First-principles data

BaTiOF4 (No. 15) was studied in r2SCANh, where its electronic contribution to the dielectric constant equals 3.02, its frequency of the softest optical mode at the Brillouin-zone center equals -278 cm^-1 and its top of the phonon spectrum at Γ with the LO–TO correction applied equals 810 cm^-1.
In the lab, BN (zincblende, F-43m) shows an electronic permittivity of 4.5. r-boron nitride (No. 160) was studied in r2SCAN, where its electronic contribution to the dielectric constant equals 3.72, its frequency of the softest optical mode at the Brillouin-zone center equals 778 cm^-1, its top of the phonon spectrum at Γ with the LO–TO correction applied equals 1617 cm^-1 and its average polar-mode frequency ⟨ω⟩ equals 1255 cm^-1.
Within r2SCAN, RbSb3Se5 (No. 14) is found to have an electronic contribution to the dielectric constant of 9.28.
Within r2SCAN, zinc metasilicate (ZnSiO3) (No. 61) is found to have an electronic contribution to the dielectric constant of 3.06, a frequency of the softest optical mode at the Brillouin-zone center of 46 cm^-1, a top of the phonon spectrum at Γ with the LO–TO correction applied of 1137 cm^-1 and an average polar-mode frequency ⟨ω⟩ of 205 cm^-1.
Within r2SCAN, CsSb2I7 (No. 42) is found to have an electronic contribution to the dielectric constant of 7.42.
Within HSE06, on the structure from r2SCAN, Gd2Be3W2O12 (I41/acd) is found to have an electronic contribution to the dielectric constant of 4.16.
NaGdFe2Ti4O12 (No. 105) was studied in HSE06, on the structure from r2SCAN+U, where its electronic contribution to the dielectric constant equals 5.39.
magnesium silicon nitride (MgSiN2) (No. 92) was studied in r2SCAN, where its electronic contribution to the dielectric constant equals 4.02, its frequency of the softest optical mode at the Brillouin-zone center equals 130 cm^-1 and its top of the phonon spectrum at Γ with the LO–TO correction applied equals 1049 cm^-1.
In experiments on HfO2 (phase not stated), the electronic permittivity is 4 (from refractive index squared). Within PBE0, anatase HfO2 (I41/amd) is found to have an electronic contribution to the dielectric constant of 3.61, a frequency of the softest optical mode at the Brillouin-zone center of 118 cm^-1 and a top of the phonon spectrum at Γ with the LO–TO correction applied of 777 cm^-1.
GaTaO4 (Cmmm) was studied in r2SCAN, where its electronic contribution to the dielectric constant equals 4.68, its frequency of the softest optical mode at the Brillouin-zone center equals 89 cm^-1, its top of the phonon spectrum at Γ with the LO–TO correction applied equals 838 cm^-1, its wavenumber of the lowest infrared-active vibration equals 89 cm^-1 and its static birefringence Δn(0) equals 4.06.
Cu2MgTiO4 (No. 12) was studied in r2SCAN+U, where its electronic contribution to the dielectric constant equals 5.74, its frequency of the softest optical mode at the Brillouin-zone center equals 81 cm^-1, its top of the phonon spectrum at Γ with the LO–TO correction applied equals 768 cm^-1, its wavenumber of the lowest infrared-active vibration equals 107 cm^-1 and its static birefringence Δn(0) equals 3.65.
MnTi2O5 (No. 63) was studied in HSE06, on the structure from r2SCAN+U, where its electronic contribution to the dielectric constant equals 4.79.
Sr2HfSi2O8 (R-3m) was studied in r2SCAN, where its electronic contribution to the dielectric constant equals 3.64.
Within r2SCAN, Ba3Zn7O10 (Cmc21) is found to have an electronic contribution to the dielectric constant of 4.21, a frequency of the softest optical mode at the Brillouin-zone center of 25 cm^-1, a top of the phonon spectrum at Γ with the LO–TO correction applied of 662 cm^-1 and an average polar-mode frequency ⟨ω⟩ of 188 cm^-1.
RbLuF4 (No. 63) was studied in r2SCAN, where its electronic contribution to the dielectric constant equals 1.97, its frequency of the softest optical mode at the Brillouin-zone center equals 25 cm^-1 and its top of the phonon spectrum at Γ with the LO–TO correction applied equals 544 cm^-1.
Within HSE06, on the structure from r2SCAN+U, Ba4NiO5 (P4/nmm) is found to have an electronic contribution to the dielectric constant of 3.86.